Simulation summary

According to vdW-DF2, Ni2GeO4 (space group Fd-3m) has an average volume per atom of 11.0 Å^3/atom. At the r²SCAN+D3(BJ) level, La₃InS₆ (space group R3) (remark: doubtful: it includes the strain energy of another functional's geometry) shows an E_f of -2.06 eV per atom. At the SG4 level, TiVMoCu (space group F4̄3m) shows a C44 of 73.08 GPa, a direction-averaged Drude plasma frequency of 4.196 eV, a direction-averaged ρλ of 8.010 10⁻¹⁶ Ω m², a Poisson's ratio νH in the Hill approximation of 0.361, a polycrystalline longitudinal elastic wave velocity vl of 5.846 km s⁻¹ and a polycrystalline transverse sound velocity of 2.725 km s⁻¹. At the GGA-PBEsol level, Pt₃Ni₂Cu (space group P4/mmm) (remark: without LO-TO splitting) shows a highest optical phonon frequency at Γ of 251 cm⁻¹.